DFT results

When the second transition state in the aqueous cleavage of the Si-Si bond of Si(SiH3)(OH)2-SiH3 (a cluster model of silicon) by HF2⁻ (4 further explicit waters, etchant at 1 mol/L, associative path; at this point: 2 H transfers) is calculated with ωB97M-V/SMD//B3LYP-D4, the WBI of the Si–Si bond to the leaving group is 0.91, the intrinsic atomic orbital (IAO) charge on the Si center is 1.15 e and the leaving-silicon IAO charge is 0.30 e.
When TS2 for the aqueous HO2⁻ oxidation of the Si-Si bond in the Si(SiH3)(OH)2-SiH3 silicon cluster (4 further explicit waters, etchant at 1 mol/L, multistep oxidation; at this point: Si-O forms, Si-Si breaks, O-O breaks and H transfer) is calculated with ωB97M-V/SMD//B3LYP-D4, the WBI of the Si–Si bond to the leaving group is 0.64, the intrinsic atomic orbital (IAO) charge on the Si center is 1.24 e and the leaving-silicon IAO charge is 0.26 e.
We ran ωB97M-V/SMD//B3LYP-D4 on the first intermediate in the aqueous cleavage of the Si-Si bond of SiHF2-SiH3 (a cluster model of silicon) by F⁻ with NH4⁺ (3 further explicit waters, etchant at 1 mol/L, its parts already together, associative path; at this point: adduct) and found that its WBI of the Si–Si bond to the leaving group is 0.85, its intrinsic atomic orbital (IAO) charge on the Si center is 1.36 e, its leaving-silicon IAO charge is 0.24 e and its Wiberg bond order of the new Si–O bond is 0.29.